Simulation summary

We ran PET-OMAD-S (machine-learned potential) on alpha-PbSnF4 (space group P4/nmm) (remark: doubtful: it includes the strain energy of another functional's geometry) and found that its total energy with respect to the C2221 (form 1) phase is -12.79 meV/atom.